[DFT-r2SCAN] low-density amorphous structure of InGaZnO4 at 5.24 grams per cubic centimetre, Zn atom (bonded to 4 O; 3.91 Å from the defect) at interstitial H (charge -1; as H on metal; nearest metals In at 1.9 Å, In at 2.1 Å, Ga at 3.1 Å, Zn at 3.3 Å and Zn at 3.5 Å) (remark: such values missed their lab check; a learned potential made the glass; usually not the lowest form at this charge): quadrupole coupling C_Q of ⁶⁷Zn = 22.6 MHz, field-gradient asymmetry η = 0.56